DFT results

β-Li2SO4 [P21/c]
functional: r2SCAN
formation energy from the elements: -2.0 eV/atom
experiment: formation enthalpy -343.33 kcal/mol (β)

YCuAsP (100) [P4/nmm], film thickness 5.7 Å
functional: PET-OMAD-S (machine-learned potential)
surface energy: 1.4 J m-2

K3NaTe2O8 [P-3m1]
functional: PBEsol
elastic stiffness constant C11: 45.31 GPa
elastic stiffness constant C12: 21.10 GPa
elastic stiffness constant C13: 11.24 GPa
elastic stiffness constant C33: 77.65 GPa
elastic stiffness constant C44: -0.97 GPa
largest normal-mode wavenumber at the simulation cell's Brillouin-zone center: 822.1 1/cm

SnGeO4 [P21/c]
functional: vdW-DF-cx
average volume per atom: 10 Å^3/atom

intermetallic Ag2CoSn (100) [P4/nmm], film thickness 4.1 Å
functional: optB88-vdW
work function φ: 4.5 eV

Hf2ZrS4Te2 [C2/m], 2D form, 2L
functional: r2SCAN+D3(BJ)
cleavage energy E_cl: 0.3 J m-2

RbK2AgCr2O8 [P-3m1]
functional: vdW-DF-cx
mixing energy relative to K3AgCr2O8 and Rb3AgCr2O8 in the P-3m1 structure: -3.980 meV atom⁻¹

ZnSiAsSb [R3m]
functional: PET-MAD-S 1.6 (machine-learned potential)
formation energy from the elements: -0.1 eV/atom

Ga3ScAl2N6 [P31m]
functional: PBE
shear modulus (VRH average): 90.39 GPa
Young's modulus (Voigt–Reuss–Hill average): 230.7 GPa
elastic stiffness constant C11: 306.9 GPa
elastic stiffness constant C12: 126.9 GPa

tungsten molybdenum oxide W3MoO12 [P4mm], neutral vacancy on the W sublattice (site 2 of 3), 32 atoms/cell
functional: PBE
average outward movement of the atoms coordinating the defect site: -0.374 Å
largest host-atom relaxation distance: 1.775 Å

GaAlAsSb [P3m1]
functional: PBEsol
calculated E_gap: 0.0 eV

tantalum vanadium carbide Ta2VC3 [Immm]
functional: PBE
average DOS within approximately ±0.2 eV of the Fermi level: 0.440 states/eV per atom

zirconium platinum selenide ZrPtSe4, 2D form
functional: PET-OMat-S (machine-learned potential)
formation energy from the elements: -0.8 eV/atom

intermetallic Ta3MoCo2 (110) [Fmm2], film thickness 6.4 Å
functional: r2SCAN
average DOS within approximately ±0.2 eV of the Fermi level: 1.083 states/eV per atom

lead zirconate titanate 50/50 [Pmm2], Bi replacing Pb, 12.5% Bi doping
functional: r2SCAN
remark: doubtful: the moment doesn't fit the electron count, so bands are partly filled on this k-mesh
total spin magnetic moment of the cell: 0.704 μB
maximum spin magnetic moment on a single atom: 0.234 μB

intermetallic YCu2 (100) [Imma], film thickness 8.5 Å
functional: PBEsol
average nearest-neighbor distance ⟨d_NN⟩: 2.560 Å
vertical distance between the film's topmost and bottommost nuclei: 6.258 Å
minimum distance between any two atoms: 2.419 Å